ordered TaMo0.5W0.5S4 (P1, #1) was studied in r²SCAN (remark: doubtful: it includes the strain energy of another functional's geometry), where its formation energy equals -1.06 eV per atom.
Within vdW-DF-cx, CaCl2N2 (C2/m, #12) is found to have a formation energy of -1.64 eV per atom.
Bi2La3PSbY (Pm, #6) was studied in r2SCAN+D3(BJ), where its formation energy equals -1.43 eV per atom.
Al2C2La (P-3m1, #164) was studied in HSE06, where its formation energy equals -0.33 eV per atom.
Ag3Al (I4/mmm, #139) was studied in SCAN (remark: doubtful: it includes the strain energy of another functional's geometry), where its formation energy equals -0.09 eV per atom.
B2CoIrSr (I-4m2, #119) was studied in AM05 (remark: doubtful: it includes the strain energy of another functional's geometry), where its formation energy equals -0.41 eV per atom.
Ir2Nb (I4/mmm, #139) was studied in PBEsol, where its formation energy equals -0.16 eV per atom.
Ag2BaSn3 (P6/mmm, #191) was studied in PBEsol, where its formation energy equals -0.33 eV per atom.